Simulation summary

At the r2SCAN+U+rVV10 level, Cu2MoBr6 (#12) shows a magnitude of the Mo quadrupole coupling constant of 0.313 MHz and a highest ν_NQR(Mo) of 0.085 MHz.

According to DFT (r2SCAN), Gd3ScO (#221) has an unscreened Drude plasma frequency ħω_p of 2.46 eV, a ħω of the lowest plasmon of 12.55 eV, a plasmonic quality factor −ε1/ε2 at 633 nm of 0.25, an opaque-surface solar absorptance α_sol of 44 %, a fraction of daylight transmitted by a 10-nm-thick film of 30 % and an average interband dielectric loss factor ε″ over the 800–2500 nm band of 30.